DFT results

compound	symmetry	system	method	remark	result
B2 RuAl	Pm-3m	+1.6% biaxial strain in the (001) plane	DFT-PBEsol	doubtful	energy relative to the unstrained cell 6.745 meV/atom
PbFCl-type CaClF	-	+3% biaxial strain parallel to (001)	PET-OMat-S (machine-learned potential)	-	energy relative to the unstrained cell 6.320 meV/atom; mean in-plane stress, positive in tension 1.966 GPa
face-centered cubic metallic silver	-	+0.75% biaxial strain parallel to (001)	revPBE	doubtful: the k-mesh, or the interpolation on it, may be too coarse	energy relative to the unstrained cell 0.244 meV/atom; mean in-plane stress, positive in tension 0.262 GPa
zinc-blende beryllium telluride	-	+2.4% biaxial strain parallel to (110)	SCAN	-	energy relative to the unstrained cell 10.70 meV/atom; mean in-plane stress, positive in tension 3.092 GPa